Crystal & Symmetry & Case & Method & Remark & top zone-centre optical mode [cm^-1] \\
\hline
ZrSn3S8 & R-3m & +1.6% [0001] uniaxial strain, lateral dimensions fixed & PBE & without LO-TO splitting & 312 \\
B1 yttrium monophosphide & - & - & AM05 & without LO-TO splitting & 255 \\